At the r2SCAN level, the Au_i defect in alpha-Si3N4 (P31c) shows a closest gold–nitrogen distance, charge state +1 of 2.24 Å, a closest gold–nitrogen distance, charge state 0 of 2.41 Å, a closest gold–nitrogen distance, charge state -1 of 2.63 Å, a closest gold–silicon distance, charge state -3 of 2.46 Å and a closest gold–silicon distance, charge state -5 of 2.53 Å.